With r2SCAN+rVV10, we obtain for the etch step (*N)(*O)2Si(NH2) + HCl(g) → (*N)(*O)2SiCl + NH3(g) (HCl replacing NH2) on amorphous Si2N2O surface with 1.7 NH2/nm², 3.4 OH/nm² and 3.4 NH/nm² (at the Si that starts bonded to O at 1.63, O at 1.64, N at 1.71 and N at 1.72 Å, whose 1.71 Å bond breaks, 1.18 nm² cell) (remark: one patch of a glass that a learned potential made; one site of one small amorphous model; the saddle covers only a later part of the step; the surface is metastable, as it has a lower form) a change in outward dipole moment per cell from the initial surface to the transition state of -0.01 e Å, a Hirshfeld (stockholder) charge of the reacting silicon atom in the activated complex of 0.51 e, a Hirshfeld (stockholder) charge of the reacting nitrogen atom in the activated complex of -0.15 e, a Hirshfeld (stockholder) charge of the reacting chlorine atom in the activated complex of -0.15 e and a Hirshfeld (stockholder) charge of the reacting hydrogen atom in the activated complex of 0.14 e.
Calculations on the zirconium oxide(010) surface (P2_1/c) (baddeleyite structure, axes a < b < c, β = 99°, 15.7 Å slab, relaxed in the 1×1 cell, cut between atomic planes 0.08 Å apart, with O outermost on both sides) with DFT (r2SCAN) (remark: may depend on the slab's thickness; the slab may have begun to change phase, so it may depend on the thickness; may be a surface state) yield an ionization potential (IP) of the highest occupied state of 8.06 eV.
Calculations on the band of the scissor of NH2 bonded to Si (2 modes per cell) at the reacting site after the step N-H* + Mo(NtBu)2(NMe2)2 → N-Mo(NtBu)2(NMe2)* + HNMe2 on β-Si3N4(0001) surface terminated with 6.0 NH2 and 6.0 NH per nm² (1.5 nm² cell) with DFT (PBEsol) (remark: such values missed their lab check in r2SCAN+rVV10; the product may have lower forms) yield a mean harmonic wavenumber weighted by IR intensity of 1442 cm^-1.
Calculations on an In atom (with a share of the trapped electrons; neighbours O at 2.10, 2.15, 2.24 and 2.41 Å; nearest metal In at 2.81 Å; 2.6 Å from the defect) at interstitial H (charge -1; as a hydroxyl; nearest metals Ga at 2.4 Å, In at 2.5 Å, In at 2.6 Å, In at 2.6 Å and In at 2.9 Å) in amorphous In-Ga oxide (In:Ga = 2:1) with HSE06 ΔSCF on r2SCAN geometries (remark: not checked against measurements; a learned potential made the glass; it may ionize in a larger cell; metals trap two of the electrons, and in HSE06 such forms are almost never as stable as charge +1; without the cell's charged background, about 0.2 eV higher per unit of positive charge) yield a ΔBE(In 3d) relative to the In mean in the defect-free film of -0.76 eV.
Calculations on a Zn atom (bonded to 4 O; 2.55 Å from the defect) at interstitial H (charge -1; as a hydroxyl; nearest metals Zn at 2.4 Å, Ga at 2.5 Å, Zn at 2.6 Å, Ga at 2.6 Å and In at 3.1 Å) in amorphous oxide with a metal composition of In:Ga:Zn = 1:4:1 with HSE06 on r2SCAN geometries (remark: such values missed their lab check; a learned potential made the glass; metals trap two of the electrons, and in HSE06 such forms are almost never as stable as charge +1; includes a lasting rearrangement of the glass) yield a ⁶⁷Zn NQCC (C_Q) of -26.1 MHz.
With LAK with a full core hole on r2SCAN geometries, we obtain for an O atom (neighbours Ga at 1.84 Å (which has 4 O), Ga at 1.87 Å (4 O), Ga at 1.95 Å (5 O)) in Ga-Zn-O in the amorphous phase (Ga:Zn at. ratio 2:1) (defect-free, quenched sample 4, 1 eV broadening, energy scale calibrated to ZnO's measured peak) (remark: not checked against measurements; a learned potential made the glass) an O K-edge σ_abs at peak 1 of 2 of 1.15 Mb and a maximum cross-section σ_max of O K-edge absorption peak 2 of 2 of 0.95 Mb.
Calculations on MoOCl3 + N2H4 → MoO(NH2NH)Cl2 + HCl (gas-phase protonolysis) with ωB97X-D3(BJ) yield a ΔS‡ (298 K, 1 bar, doublet path, vs. separated reactants) of -187.3 J/(mol K) and a ΔZPVE from the separated reactants to the doublet TS of -2.6 kJ/mol.
Calculations on breaking of the Si–O bond (Si(OH)2-O in ring Si(OH)2O(SiH2O)4, cluster model of SiO2) by the H2PO4⁻ anion in aqueous solution (3 further explicit waters, etchant at 1 mol/L, an alternative to the lowest path found, associative path) with ωB97M-V/SMD//B3LYP-D4 (remark: this method missed its lab check) yield a free energy of activation ΔG_act (25 °C, max. rise from reactants or any prior minimum) of 66.5 kJ/mol.
With r2SCAN+rVV10//rev-vdW-DF2, we obtain for Al(EtCp)Cl2 adsorbed on Al-terminated NiAl(100) (remark: the same calculation in rev-vdW-DF2 missed its lab check on binding energies; an adsorbate's ring lies on the surface, and has nearly left its metal) a Gibbs free energy change on adsorption (harmonic) at 200 °C and 10 Pa of -2.14 eV, a Gibbs free energy change on adsorption (harmonic) at 300 °C and 10 Pa of -1.85 eV and a Gibbs free energy change on adsorption (harmonic) at 400 °C and 10 Pa of -1.56 eV.
With ωB97X-D3(BJ), we obtain for the reactant complex of the gas-phase protolysis Hf(N(CH3)2)3Cp + CH3OH → Hf(N(CH3)2)3(CH3O) + CpH (singlet) a molar entropy at 298 K and 1 bar referenced to the isolated reactants of -161.9 J/(mol K) and a sum of Hirshfeld charges on the atoms of the first reactant of 0.05 e.
With transition-state theory on PBEsol with r2SCAN+rVV10's prefactor, we obtain for a single Os adatom on Au(111) (remark: the same calculation in r2SCAN+rVV10 missed its lab check on barriers) an adatom hop rate per path along the easy diffusion direction at 25 °C of 2.6e+10 s⁻¹ and an adatom hop rate per path along the easy diffusion direction at 100 °C of 6.3e+10 s⁻¹.
With DD-PBE0 on HSE06 geometries, we obtain for W on Al's site in wurtzite AlN (P63mc) (charge -1, spin 2, about Cs symmetry, nucleus: N with 3 Al at 1.83 to 1.86 Å and 1 W at 2.16 Å, 2.16 Å from the atom with the most spin, mean of 2 alike) (remark: sensitive to the k-mesh; the sign means little, as η is near 1) a CQ(¹⁴N) of -0.35 MHz.
Calculations on SiH2Cl2 on a GaN(0001) slab with 75% as many F as top Ga atoms (coverage 0.95 per nm², intact) with r2SCAN+rVV10 (remark: the slab has an unscreened polarization field; at best metastable, as a reacted form is lower in r2SCAN+rVV10; a bond of the surface opens) yield a shortest Cl(adsorbate)-Ga(surface) bond length of 2.33 angstrom, a shortest Si(adsorbate)-F(surface) bond length of 1.65 angstrom, a largest-magnitude change in Si-Cl bond length on adsorption (signed) of 0.275 angstrom and a largest-magnitude change in Si-H bond length on adsorption (signed) of 0.049 angstrom.
With hybrid DFT (HSE06), we obtain for the N_i defect in c-boron arsenide (in the lowest form on its migration path) (remark: not checked against measurements) a lowest eigenvalue of the elastic dipole tensor in charge state +1, with the Fermi level at the VBM (positive for lattice expansion) of 2.2 eV, a middle principal elastic dipole moment at charge +1, Fermi level at VBM (sign convention: positive expands the crystal) of 8.6 eV and a largest principal elastic dipole component, q = +1, Fermi level referenced to and set at the VBM (positive sign for lattice dilation) of 23.8 eV.
Calculations on an O atom (bonded to 1 In, 1 Ga and 2 Zn; 3.34 Å from the defect) at an O vacancy (charge +2; the missing O was bonded to 1 Ga and 3 Zn; nearest metals Zn at 2.2 Å, Ga at 2.2 Å, Zn at 2.2 Å, Zn at 2.6 Å and Ga at 3.2 Å) in amorphous In-Ga-Zn oxide (In:Ga:Zn = 2:1:3) with HSE06 on r2SCAN geometries (remark: such values missed their lab check; a learned potential made the glass; includes a lasting rearrangement of the glass) yield an oxygen-17 quadrupolar coupling C_Q of -1.92 MHz.
Calculations on the reaction Ru(C6H6)(chd)* → Ru(cyclo[CH2CHCHCHCHCH])(C6H6)* + H* on Ru(10-15) precovered with 5.9 NH per nm² (1.69 nm² cell, chd: 1,3-cyclohexadiene) with optB88-vdW//rev-vdW-DF2 (remark: the same calculation in rev-vdW-DF2 missed its lab check on clean surfaces' barriers; the layer rearranges into a higher form than its reference, and a lower one may exist; the barrier may be far too high, as the path may not begin at the reactant's lowest pose; the search may have missed a lower arrangement of the layer; DFT didn't follow the whole path) yield an intrinsic activation energy of the surface step, from the adsorbed reactant of 1.07 eV.